Simulation summary

Crystal & Space group & System & Method & Remark & Result \\
\hline
the gas-phase protolysis In(CH3O)(CH3)2 + CH3OH → In(CH3O)2(CH3) + CH4 & - & - & transition-state theory with Eckart tunneling on PBE0-D3(BJ)//ωB97X-D3(BJ) & the same calculation in ωB97M-V missed its lab check on rates & log10 of the rate constant in cm³ molecule⁻¹ s⁻¹ (100 °C, high-pressure limit) -21.0; log10 of the rate constant in cm³ molecule⁻¹ s⁻¹ (200 °C, high-pressure limit) -19.8; log10 of the rate constant in cm³ molecule⁻¹ s⁻¹ (300 °C, high-pressure limit) -18.8; log10 of the rate constant in cm³ molecule⁻¹ s⁻¹ (400 °C, high-pressure limit) -18.2 \\
adsorbate-free Cu(100) & - & Hf atom (bonded to 3 N and 5 C) of intact adsorbed HfCp(NMe2)3, coverage 0.99 × 10¹⁴ cm⁻² & PBEsol ΔSCF on r2SCAN+rVV10 geometries & its lab check passed, but had no case like this; its calibration, in a metal, may not carry over; less sure for a transition metal in a compound & core-level Hf 4f7/2 binding energy (from the Fermi level, calibrated to one measured line) 16.07 eV \\
amorphous GeSe & - & reaction Ge-Se + CH3OH → Ge-OCH3 + H-Se of one molecule with one Ge-Se bond, at one 2.58 Å bond picked as typical, with the attacked Ge bonded to 2 Se and 1 Ge, and the leaving Se to 3 Ge at angles of 92° and 93° to the bond & r2SCAN on r2SCAN+rVV10 geometries & the same calculation in r2SCAN+rVV10 missed its lab check on reaction energies; a learned potential made the glass; other bonds change too; includes a lasting rearrangement of the glass & reaction energy (from the free gas and the empty glass, negative if favourable) 2.27 eV \\
Al$_{7}$BN$_{8}$ & Cm & interstitial tungsten (W$_\text{i}$), alloy with ordered site occupancies & DD-RSH-CAM & a lower state may be missing; this method missed its lab check on levels & zero phonon line (electron capture at charge +1) 3.02 eV; relaxation energy (electron capture at charge +1) 0.79 eV; mean phonon energy (electron capture at charge +1) 103 meV; lower bound on the Huang Rhys factor (electron capture at charge +1) 7.7; classical barrier to nonradiative capture (electron capture at charge +1) 1.57 eV; emission peak if radiative (electron capture at charge +1) 2.23 eV \\